DFT results

With r2SCAN with HSE06 band edges, we obtain for nickel at an interstitial site in cubic Zn3MgSe4 in P-43m, #215 (alloy with an ordered atomic arrangement) (remark: a lower state may be missing) a highest stable charge of 2 e and a lowest stable charge of 0.00 e.
With hybrid DFT (HSE06), we obtain for germanium on the antimony site in stibnite Sb2S3 in Pnma, #62 (Wyckoff position 4c, coordinated by 5 S at an average distance of 2.70 Å) (remark: not checked against measurements) a highest stable charge of 1 e and a lowest stable charge of -1 e.
With DD-RSH-CAM, we obtain for silver at an interstitial site in tetragonal TiPbO3 in P4mm, #99 (remark: a further charge may be stable; a lower state may be missing; this method missed its lab check) a highest stable charge of 3 e and a lowest stable charge of 0.00 e.
With DD-RSH-CAM, we obtain for lead on the indium site in cubic Al3InAs4 in P-43m, #215 (alloy with an ordered atomic arrangement) (remark: this method missed its lab check) a highest stable charge of 1 e and a lowest stable charge of -1 e.
Calculations on Au on Si's site in HfSiO4 in I41/amd with hybrid DFT (HSE06) yield a highest stable charge of 1 e and a lowest stable charge of -3 e.
Calculations on substitutional defect La_Mo in an unsupported 2H-MoTe2 sheet one monolayer thick with dielectric-dependent range-separated hybrid r2SCAN (remark: a charge is only barely stable) yield a highest stable charge of 1 e and a lowest stable charge of -2 e.
Calculations on gold at an interstitial site in cubic Zn4SeS3 in P-43m, #215 (alloy with an ordered atomic arrangement) with DD-RSH-CAM (remark: a lower state may be missing; a further charge may be stable; this method missed its lab check) yield a highest stable charge of 1 e and a lowest stable charge of -1 e.
Calculations on ruthenium on the germanium site in triclinic Ge4Se3S in P-1, #2 (at the 2i position of the ordered alloy, a site surrounded by 1 S and 2 Se atoms at 2.53 Å on average) with hybrid DFT (HSE06) yield a highest stable charge of 0.00 e.
Calculations on nickel on the arsenic site in α-As2Te3 (Wyckoff position 4i, 6-fold coordinated by Te, average bond length 2.88 Å) with r2SCAN+rVV10 with HSE06 band edges (remark: this method missed its lab check) yield a highest stable charge of 1 e and a lowest stable charge of -1 e.
With DD-RSH-CAM, we obtain for Sn on Se's site in orthorhombic Sb2Se3 in Pnma (on the 4c site with 3 Sb neighbours at a mean 2.87 Å) (remark: a further charge may be stable) a highest stable charge of 4 e.